Computed values

According to DFT (r2SCAN), a Ga atom (bonded to 5 O; 3.00 Å from the defect) at interstitial H (charge -1; as H on metal; nearest metals Zn at 1.7 Å, In at 2.1 Å, Zn at 2.9 Å, Ga at 3.0 Å and In at 3.2 Å) in InGaZnO4 in the amorphous phase (remark: such values missed their lab check; a learned potential made the glass; usually not the lowest form at this charge; includes a lasting rearrangement of the glass) has a ⁷¹Ga NMR quadrupolar coupling parameter C_Q of 7.7 MHz and an asymmetry parameter of the nuclear quadrupole interaction of 0.51.